Formula	Space group	Case	Theory	Remark	E_surf [J/m²]
Y2Cr2C3	C2/m	(010) surface, 8.4 Å film	GGA-PBEsol	-	2.36
LiTl	Pm-3m	(110) surface, 7.2 Å film	mBEEF	doubtful: it includes the strain energy of another functional's geometry	0.49